crystal; case; functional; remark; shift of the onset of the O K-edge absorption (relative to the same atom without the defect) [eV]; shift of the centroid of the O K-edge absorption (relative to the same atom without the defect) [eV]
amorphous phase of In-Ga-Zn-O with 1:2:1 cation stoichiometry; "O atom (neighbours Ga at 1.81 Å (which has 4 O), Ga at 1.92 Å (5 O), In at 2.19 Å (6 O); 1.67 Å from the defect) at an O vacancy (charge +2; the missing O was bonded to 3 Ga; nearest metals Ga at 2.0 Å, Ga at 2.1 Å, Ga at 2.2 Å, Zn at 2.7 Å and Zn at 3.1 Å)"; LAK with a full core hole on r2SCAN geometries; "such values missed their lab check; a learned potential made the glass"; 0.51; -0.25
amorphous In-Ga-Zn oxide (In:Ga:Zn = 4:1:1); "O atom (neighbours Ga at 1.82 Å (which has 4 O), Zn at 1.85 Å (4 O), In at 2.22 Å (4 O); 3.37 Å from the defect) at an O vacancy (charge 0; the missing O was bonded to 3 In and 1 Ga; nearest metals Ga at 1.5 Å, In at 1.8 Å, In at 2.3 Å, In at 2.8 Å and In at 3.8 Å)"; r2SCAN with half a core hole; "such values missed their lab check; a learned potential made the glass"; -0.40; -0.02
amorphous In-Ga-Zn oxide (In:Ga:Zn = 5:1:6); "O atom (neighbours Zn at 2.00 Å (which has 4 O), In at 2.10 Å (5 O), In at 2.11 Å (6 O), Zn at 2.13 Å (4 O); 2.59 Å from the defect) at an O vacancy (charge 0; the missing O was bonded to 2 In and 2 Zn; nearest metals In at 1.4 Å, Zn at 2.2 Å, Zn at 2.6 Å, Zn at 2.6 Å and In at 2.7 Å)"; r2SCAN with a full core hole; "such values missed their lab check; a learned potential made the glass"; -0.33; -0.11
amorphous In-Ga-Zn oxide (In:Ga:Zn = 1:1:4); "O atom (of a hydroxyl; neighbours Zn at 2.07 Å (which has 4 O), In at 2.22 Å (5 O); H at 0.998 Å; 1.0 Å from the defect) at interstitial H (charge +1; as a hydroxyl; nearest metals Zn at 2.5 Å, In at 2.6 Å, Ga at 2.7 Å, In at 2.8 Å and Zn at 2.9 Å)"; LAK with a full core hole on r2SCAN geometries; "such values missed their lab check; a learned potential made the glass"; 1.37; 0.74